Simulation summary

| Crystal | Case | Theory | Shortest intracluster Mn–Mn distance [Å] | d<sub>min</sub> to surface C [Å] | q<sub>B</sub>(cluster) [e] | net Hirshfeld spin moment of the cluster [μB] | Energy to detach the cluster from the support with its shape held frozen (positive if bound) [eV] |
|---|---|---|---|---|---|---|---|
| 5-atom manganese nucleus on the graphene surface | lowest heaped or upright form | r²SCAN+rVV10 | 2.52 | 2.33 | 1.45 | 2.1 | 1.57 |